Calculated properties

Formula & Space group & Method & Remark & BAs–BN mixing energy (P63mc endmembers as reference) [meV per atom] \\
\hline
orthorhombic As2B3N & Cmc2_1 & WC & doubtful: it includes the strain energy of another functional's geometry & 325.5 \\